Q: What does rSCAN give for Al₂InN₆Sc₃ (P4mm)?
A: The electron effective mass is 0.29 m_0.

Q: What does DFT (PBEsol) give for ferroelectric lithium metaniobate (R3c) (ε_biax = +1.6% in the (101̄0) plane)?
A: The electron effective mass is 1.14 m_0.

Task: estimate the DFT (PBEsol) result for TiSiO4 (C2) (remark: doubtful).
Answer: electron effective mass 1.97 m_0

Q: What does DFT (PBEsol) give for ordered Ga₁.₅Al₀.₅O₃ (R3) (+1.6% biaxial (0001) strain at constant perpendicular cell length)?
A: The electron effective mass is 0.26 m_0.

Q: What does DFT (PBE) give for ordered PbS₀.₅Se₀.₅ (C2/m) (remark: doubtful)?
A: The electron effective mass is 0.14 m_0.

Task: estimate the DFT (r2SCAN) result for Cu2InAlO4 (Imm2).
Answer: electron effective mass 0.54 m_0

Q: What does r²SCAN+rVV10 give for B₇InN₈ (Cmm2)?
A: The electron effective mass is 0.73 m_0.

Task: estimate the DFT (r2SCAN) result for ordered MgZr₀.₅Ti₀.₅O₃ (I4mm).
Answer: electron effective mass 0.52 m_0

Task: estimate the DFT (PBEsol) result for ordered GaP₀.₈As₀.₂ (Cm) (remark: doubtful).
Answer: electron effective mass 0.30 m_0

Q: What does DFT (PBE) give for lead metastannate (C2/m)?
A: The electron effective mass is 0.36 m_0.

Q: What does PBE+D3(BJ) give for Cs3La3Si2Br4 (Cc) (remark: doubtful)?
A: The electron effective mass is 0.82 m_0.

Task: estimate the GLLB-SC result for AsBeK₄P (R3m) (+2.25% shear deformation between [11̄00] and [0001]).
Answer: electron effective mass 0.36 m_0

Q: What does optB88-vdW give for KLaZr2O6 (P4/mmm)?
A: The electron effective mass is 0.60 m_0.

Task: estimate the AM05 result for In2Ga2AlN5 (C2221) (-1% uniaxial strain along [010]).
Answer: electron effective mass 0.11 m_0

When unstrained KBr (Fm-3m) is measured, the electron mass is 0.7 m_e (polaron, cyclotron resonance).
Q: What does optB88-vdW give for potassium bromide (Fm3̄m) (cell parameters taken from KCl)?
A: The electron effective mass is 0.37 m_0.

Task: estimate the PBE+D3(BJ) result for Br₃CuLi₂ (P3̄m1).
Answer: electron effective mass 0.30 m_0